DFT results

When neutral Zr on the Rh site in ZrRhAs in F-43m (calculated in a cell of 24 atoms) is calculated with GGA-PBEsol, the mean outward NN displacement Δr around the defect is 0.107 Å and the maximum displacement of a host atom from its unrelaxed position is 0.214 Å. When a neutral Cd vacancy (next to 4 Te) in Cd3Hg2SeTe4 in R3m (40-atom cell) is calculated with r²SCAN, the mean outward NN displacement Δr around the defect is -0.264 Å and the maximum displacement of a host atom from its unrelaxed position is 0.381 Å. We ran r²SCAN on a neutral missing Ir atom in W2IrRh in I4/mmm (calculated in a cell of 32 atoms) and found that its mean outward NN displacement Δr around the defect is -0.031 Å and its maximum displacement of a host atom from its unrelaxed position is 0.046 Å. We ran HSE on a neutral missing Ga atom (site 2 of 3) in InGa5Al2N8 in C222 (calculated in a cell of 32 atoms) and found that its mean outward NN displacement Δr around the defect is 0.212 Å and its maximum displacement of a host atom from its unrelaxed position is 0.301 Å. We ran GGA-PBEsol on a neutral missing Hf atom in Hf3CrAl3Ge2 in P31m (calculated in a cell of 27 atoms) and found that its mean outward NN displacement Δr around the defect is -0.021 Å and its maximum displacement of a host atom from its unrelaxed position is 0.086 Å. We ran r²SCAN on a neutral Ni vacancy in Sr2NiCu in R3m (28-atom cell) and found that its mean outward NN displacement Δr around the defect is 0.172 Å and its maximum displacement of a host atom from its unrelaxed position is 0.172 Å. When neutral Cu on the Ni site (next to 1 Cu and 11 Ni) in Ni8Cu in I4/mmm (calculated in a cell of 27 atoms) is calculated with r²SCAN, the mean outward NN displacement Δr around the defect is 0.011 Å and the maximum displacement of a host atom from its unrelaxed position is 0.019 Å. When a neutral missing Si atom (next to 4 Si) in Ge3Si5 in P-4m2 (calculated in a cell of 32 atoms) is calculated with r²SCAN, the mean outward NN displacement Δr around the defect is -0.118 Å and the maximum displacement of a host atom from its unrelaxed position is 0.147 Å.